DFT results

FrMnO6At [P312], neutral Fr self-interstitial (Fr_{i}), 27-atom cell; BEEF-vdW (remark: not the ground state); total magnetic moment per cell: 8 Bohr magnetons; maximum site-projected spin moment: 2.489 Bohr magnetons
In2Ga2P3As [Fmm2], neutral As self-interstitial (As_{i}), 32-atom cell; DFT (r2SCAN); total magnetic moment per cell: 1 Bohr magnetons; maximum site-projected spin moment: 0.181 Bohr magnetons
GeSi2N4 [P2_1/m], substitutional Ga on the Si site (Ga_{Si}) (site 2 of 2), 25% Ga; DFT-PBEsol (remark: doubtful); total magnetic moment per cell: 0.198 Bohr magnetons; maximum site-projected spin moment: 0.134 Bohr magnetons
FrAuSe [Cmcm], neutral Au vacancy, 24-atom cell; DFT-PBEsol (remark: doubtful: the moment doesn't fit the electron count, so bands are partly filled on this k-mesh); total magnetic moment per cell: 0.691 Bohr magnetons; maximum site-projected spin moment: 0.079 Bohr magnetons
3R-AgGaO2, substitutional Se on the Ag site (Se_{Ag}), 1 in 7; DFT-PBEsol (remark: doubtful); total magnetic moment per cell: 0.220 Bohr magnetons; maximum site-projected spin moment: 0.040 Bohr magnetons
ilmenite-type CdSnO3, substitutional Cr on the Sn site (Cr_{Sn}), 1 in 8; optB88-vdW+U; total magnetic moment per cell: 2.001 Bohr magnetons; maximum site-projected spin moment: 2.341 Bohr magnetons
SnSi5N8 [Pm], substitutional B on the Si site (B_{Si}) (site 5 of 5), 1 in 10; DFT (r2SCAN); total magnetic moment per cell: 1 Bohr magnetons
Cs2PtCl2Br2 [Pmm2], substitutional O on the Br site (O_{Br}), 1 in 8; PBEsol+SOC (remark: doubtful: the moment doesn't fit the electron count, so bands are partly filled on this k-mesh); total magnetic moment per cell: 0.629 Bohr magnetons; maximum site-projected spin moment: 0.265 Bohr magnetons; largest magnitude of the atomic orbital moment μL: 0.091 Bohr magnetons
Co2B2O5 [P-1], substitutional Fe on the Co site (Fe_{Co}) (site 2 of 2), 1 in 8; DFT-PBEsol; total magnetic moment per cell: 25 Bohr magnetons; maximum site-projected spin moment: 3.612 Bohr magnetons
NpOSe [P4/nmm], substitutional P on the Se site (P_{Se}), 1 in 8; LDA+U; total magnetic moment per cell: 25.75 Bohr magnetons; maximum site-projected spin moment: 3.011 Bohr magnetons
MgHgZn2Te4 [R3m], neutral Zn vacancy defect (Vac_{Zn}) (site 2 of 2), 32-atom cell; DFT (r2SCAN) (remark: doubtful: the moment doesn't fit the electron count, so bands are partly filled on this k-mesh); total magnetic moment per cell: 0.741 Bohr magnetons; maximum site-projected spin moment: 0.112 Bohr magnetons
GaI2 [C2/m], neutral Ga vacancy defect (Vac_{Ga}), 24-atom cell; HISS (remark: doubtful); total magnetic moment per cell: 1 Bohr magnetons
Sn3GeO8 [C222], substitutional In on the Sn site (In_{Sn}) (site 2 of 2), 1 in 9; TASK; total magnetic moment per cell: 1 Bohr magnetons; maximum site-projected spin moment: 0.118 Bohr magnetons
Ba5B4O10F2 [C2/c], Be substituting for B (site 2 of 2), 1 in 8; DFT-PBEsol; total magnetic moment per cell: 1 Bohr magnetons; maximum site-projected spin moment: 0.400 Bohr magnetons
SnS2 [R-3m], substitutional Fe on the Sn site (Fe_{Sn}) (site 1 of 2), 1 in 12; LDA+U (remark: doubtful: the moment doesn't fit the electron count, so bands are partly filled on this k-mesh); total magnetic moment per cell: 2.209 Bohr magnetons; maximum site-projected spin moment: 2.843 Bohr magnetons
NaBa3RuO6 [R-3c], substitutional Fe on the Ru site (Fe_{Ru}), 1 in 4; AK13 (remark: not the ground state); total magnetic moment per cell: 12 Bohr magnetons; maximum site-projected spin moment: 2.636 Bohr magnetons